First-principles data

Compound & System & Functional & Remark & Initial-state O 1s core-level binding energy shift relative to the O average in the defect-free film [eV] & O 1s binding energy shift without final-state effects, relative to the same atom in the absence of the defect [eV] \\
\hline
amorphous oxide with a metal composition of In:Ga:Zn = 3:1:1 & O atom (bonded to 3 In and 1 Zn; 2.59 Å from the defect) at an O vacancy holding two H (charge 0; as two H on metals; the missing O was bonded to 4 In; nearest metals In at 2.1 Å, In at 2.2 Å, In at 2.4 Å, In at 2.6 Å and In at 3.8 Å) & r²SCAN & not checked against measurements; a learned potential made the glass; the structure isn't a minimum in HSE06; with the core hole its sign may differ & 0.24 & 0.32 \\
amorphous oxide with a metal composition of In:Ga:Zn = 1:3:2 & O atom (bonded to 1 In, 1 Ga and 2 Zn; 2.64 Å from the defect) at an O vacancy (charge +2; the missing O was bonded to 1 In, 2 Ga and 1 Zn; nearest metals In at 2.0 Å, Ga at 2.3 Å, Zn at 2.4 Å, Ga at 2.4 Å and In at 2.7 Å) & r²SCAN & not checked against measurements; a learned potential made the glass; includes a lasting rearrangement of the glass; without the cell's charged background, about 0.2 eV higher per unit of positive charge; with the core hole its sign may differ & 0.09 & 0.15 \\
amorphous In-Ga-O with In:Ga = 2:1 & O atom (bonded to 3 In; 2.66 Å from the defect) at an O vacancy (charge +2; the missing O was bonded to 4 In; nearest metals In at 2.3 Å, In at 2.4 Å, In at 2.5 Å, In at 2.8 Å and In at 3.0 Å) & r²SCAN & not checked against measurements; a learned potential made the glass; without the cell's charged background, about 0.2 eV higher per unit of positive charge; with the core hole its sign may differ & 0.04 & 0.25 \\
amorphous In-Ga-Zn oxide (In:Ga:Zn = 1:2:1) & O atom (bonded to 2 In and 2 Zn; 2.60 Å from the defect) at an O vacancy (charge 0; the missing O was bonded to 1 In and 2 Ga; nearest metals Ga at 1.5 Å, Ga at 1.8 Å, In at 2.9 Å, In at 2.9 Å and Zn at 3.2 Å) & r²SCAN & not checked against measurements; a learned potential made the glass; with the core hole its sign may differ & -0.24 & 0.21 \\
amorphous In-Ga-O with In:Ga = 1:1 & O atom (bonded to 1 In and 2 Ga; 3.16 Å from the defect) at interstitial H (charge +1; as a hydroxyl; nearest metals In at 2.4 Å, Ga at 2.4 Å, Ga at 2.5 Å, In at 2.6 Å and In at 3.8 Å) & r²SCAN & not checked against measurements; a learned potential made the glass; without the cell's charged background, about 0.2 eV higher per unit of positive charge; with the core hole its sign may differ & 0.74 & 0.30 \\
amorphous Ga-Zn-O with Ga:Zn = 1:2 & O atom (bonded to 2 Ga and 2 Zn; 3.69 Å from the defect) at an O vacancy holding one H (charge -1; as H on metal; the missing O was bonded to 1 Ga and 2 Zn; nearest metals Zn at 1.4 Å, Ga at 1.6 Å, Zn at 2.3 Å, Zn at 3.2 Å and Zn at 3.3 Å) & r²SCAN & not checked against measurements; a learned potential made the glass; metals trap two of the electrons, and in HSE06 such forms are almost never as stable as charge +1; without the cell's charged background, about 0.2 eV higher per unit of positive charge; with the core hole its sign may differ & 0.21 & -0.01 \\
amorphous Ga-Zn-O with Ga:Zn = 5:1 & O atom (bonded to 3 Ga; to 3 Ga and 1 Zn without the defect; 2.61 Å from the defect) at an O vacancy holding two H (charge +2; as one H on metal and a hydroxyl; the missing O was bonded to 3 Ga; nearest metals Ga at 1.6 Å, Ga at 2.6 Å, Ga at 3.0 Å, Ga at 3.3 Å and Ga at 3.3 Å) & r²SCAN & not checked against measurements; a learned potential made the glass; without the cell's charged background, about 0.2 eV higher per unit of positive charge; with the core hole its sign may differ & 0.52 & 0.71 \\
amorphous oxide with a metal composition of In:Ga:Zn = 3:2:1 & O atom (bonded to 1 In and 2 Ga; 3.49 Å from the defect) at an O vacancy holding one H (charge +1; as H on metal; the missing O was bonded to 1 In, 1 Ga and 1 Zn; nearest metals Ga at 1.8 Å, In at 2.1 Å, Zn at 2.3 Å, Ga at 3.1 Å and In at 3.7 Å) & r²SCAN & not checked against measurements; a learned potential made the glass; without the cell's charged background, about 0.2 eV higher per unit of positive charge; with the core hole its sign may differ & -0.09 & 0.00 \\